Compound	Symmetry	System	Theory	Remark	⁶⁹Ga isotropic hyperfine coupling [MHz]	⁶⁹Ga anisotropic hyperfine parameter b (A∥ = a + 2b) [MHz]
beta-gallia	-	chromium atom occupying a gallium lattice site, charge +1, spin 1, on the Ga site with 6 O at a mean 2.00 Å, about Cs symmetry, nucleus: Ga with 6 O at 1.93 to 2.12 Å, 3.14 Å from the atom with the most spin, mean of 2 alike	DD-PBE0 on HSE06 geometries	the isotropic part lacks core polarization	12.8	0.93
wurtzite gallium(III) nitride	P6_3mc	gallium vacancy complexed with a fluorine interstitial defect, charge -1, spin 1/2, about C1 symmetry, nucleus: Ga with 4 N at 1.92 to 1.96 Å, 1.92 Å from the atom with the most spin	DFT-HSE06	the isotropic part lacks core polarization	-104	1.30
indium gallium zinc oxide (InGaZnO4)	P2/m	gallium on the zinc site complexed with zinc on the gallium site, Ga and Zn ordered in rows, charge +1, spin 1/2, about C1 symmetry, nucleus: Ga with 4 O at 1.86 to 1.90 Å, part of the defect, 4.17 Å from the atom with the most spin	r2SCAN on HSE06 geometries	the isotropic part lacks core polarization; in a test radical the isotropic part was over 25% off the all-electron value	-2.76	0.17